Computed values

HSE06 ΔSCF on r²SCAN+rVV10 geometries run on gaseous diborane (B2H6), B atom (bonded to 4 H and B; one of 2 alike), isolated molecule finished: B 1s core-electron binding energy (CEBE) relative to vacuum after calibration to a single measured line = 196.64 eV, ΔBE(B 1s) vs. gas-phase BCl3 (reference B bonded to 3 Cl) = -3.34 eV
HSE06 ΔSCF on r²SCAN+rVV10 geometries run on SiO2(101) (α-cristobalite, OSiMe3: 2.4 nm⁻², OH: 2.4 nm⁻²), B atom (bonded to 3 Cl, and to O of the surface) of intact adsorbed BCl3, coverage 0.61 per nm² (remark: its lab check passed, but had no case like this; one of several forms of this termination; at best metastable, as a reacted form is lower) finished: binding energy Eb of the boron 1s level with respect to the vacuum level of the surface without adsorbates (calibrated to one measured line) = 198.29 eV